Crystal  Theory  Remark  Result
oxo-transfer reaction MoO2Cl2 + CO → MoOCl2 + CO2 in the gas phase  PBE0-D3(BJ)//ωB97X-D3(BJ)  the same calculation in ωB97M-V missed its lab check on activation energies  enthalpic barrier at 298 K from infinitely separated reactants along the triplet reaction path 236.0 kJ/mol
gas-phase reaction SnH3(NEtMe) → SnH3(NHMe) + C2H4  ωB97M(2)//PBE0-D3(BJ)  not checked against measurements  enthalpy of activation at 298 K (one step) 260.7 kJ/mol
gas-phase reaction NiF2 + SiH4 → NiHF + SiH3F  r2SCAN-D4//PBE0-D3(BJ)  not checked against measurements; oxidative addition wasn't searched  ΔH‡ (298 K), one step, relative to separated reactants -5.3 kJ/mol
gas-phase reaction CH2CCHC(CH2)OH → CH2CCCCH2 + H2O  ωB97M-V//PBE0-D3(BJ)  this method missed its lab check on main-group barriers  activation enthalpy at 298 K (one step) 320.8 kJ/mol
gas-phase reaction B(NHtBu)3 → B(NH2)(NHtBu)2 + Me2C=CH2  ωB97M-V//PBE0-D3(BJ)  not checked against measurements  enthalpy of activation at 298 K (one step) 280.9 kJ/mol; single-step barrier height in Gibbs free energy at 298 K and 1 bar 283 kJ/mol; single-step barrier height in Gibbs free energy at 500 K and 1 bar 285 kJ/mol; single-step barrier height in Gibbs free energy at 700 K and 1 bar 286 kJ/mol
the gas-phase reaction ZnCl2 + H2O → ZnCl(OH) + HCl  CCSD(T)//ωB97M-V  not checked against measurements; the saddle lies below the separated products; the barrier from the reactants' complex may be much higher  ΔH‡ (298 K), one step, relative to separated reactants 50.5 kJ/mol
the gas-phase reaction P(iBu)3 → PH(iBu)2 + Me2C=CH2  r2SCAN-D4//PBE0-D3(BJ)  not checked against measurements  enthalpy of activation at 298 K (one step) 280.3 kJ/mol
gas-phase reaction Y(OEt)3 + H2O → Y(OH)(OEt)2 + EtOH  ωB97M(2)//PBE0-D3(BJ)  not checked against measurements; the saddle lies below the separated products; the reactants first form a complex; the barrier from the reactants' complex may be much higher  ΔH‡ (298 K), one step, relative to separated reactants -76.3 kJ/mol